Calculated properties

ordered Ta₀.₅Nb₀.₅Mn [P4/mmm, #123] | PET-OMat-S (machine-learned potential) | lowest optical phonon at the zone centre (negative if imaginary) 108.3 cm⁻¹
Na2AgAuS2 [P-6m2] | WC | formation energy -0.56 eV/atom
Bi₄P₂Se₃ [P3̄m1, #164] | r2SCAN+D3(BJ) | volume 27.0 Å³/atom
ordered EuSe₀.₅Te₀.₅ [Pmmn, #59] | PBEsol | net magnetic moment 3.48 μB/atom